Simulation summary

According to r2SCAN, K₂GeSe₃ [P-1, triclinic] has a bulk modulus of 15 GPa. At the r2SCAN level, Hf₂Zr₈NiSb₅ [I422, tetragonal] shows a particle elongation (Gibbs–Wulff construction) of 1, a flatness of the Wulff construction of 1.03, an area fraction of the dominant facet family in the Wulff shape of 24 %, an average surface energy of the equilibrium crystal shape of 1.54 J/m^2, a formation energy E_f of 5 nm NPs of -0.454 eV/atom and a Wulff shape sphericity Ψ of 0.98. At the r²SCAN+U level, CdFe2O(PO4)2 [Pnma] shows a maximum on-site magnetic moment of 4.01 Bohr magnetons, a magnetisation μ0M of 0.00 T and a min(E_non-FM) − EFM of -91 meV per magnetic atom. According to r2SCAN, the (110) surface of Sc3TlN [Pm-3m] has a work function φ of 2.8 eV.